First-principles data

Within r2SCAN-D4/SMD//B3LYP-D4 with no outer waters, the aqueous conversion of [Zr(C2H3O2)(OH)2(H2O)5]⁺ (dodecahedral, singlet, ligand bound by 1 carboxyl O) to [Zr(C2H3O2)(OH)2(H2O)2]⁺ (octahedral, singlet, ligand bound by 2 carboxyl O) (balanced by liquid water; ligand, in any protonation state: acetate) (remark: not checked against measurements) is found to have a ΔG°(25 °C) of -2.0 kJ mol⁻¹.
Mo incorporated on the Si sublattice (Mo(Si)) in 3C-SiC [F-43m, #216] (total spin moment of 0 μB in the +2 charge state and 1 μB in the +1 charge state) was studied in HISS (remark: from an extrapolated curve; such barriers missed their lab check, and real ones can be far lower), where its classical e⁻ capture barrier (CCD curve crossing, q_initial = +2) equals 1.99 eV.